[PBEsol at r2SCAN's lattice] α-quartz silica, interstitial K paired with C substituting for O (K(i)–C(O)), charge +2, C1 symmetry, local vibrational mode: the only one, in a phonon gap (remark: its lab check passed, but had no case like this; may lie within the host's longitudinal optical band): ν_harm = 895 cm-1
[r2SCAN+rVV10] H/Si(110) (H-capped everywhere but the reacting site), band of the Si-C stretch of CH3 bonded to Si (mixed with the wag of SiH2 bonded to C and Si; one mode per cell) at the reacting site after the step SiH3CH3(g) → SiH2CH3* + H* (at two bonded surface atoms (bare Si and bare Si)), 1.3 nm² surface cell (remark: the product may have lower forms): ν̃_harm = 705 cm-1, harmonic frequency of the deuterated isotopologue (D replacing H) = 631 cm-1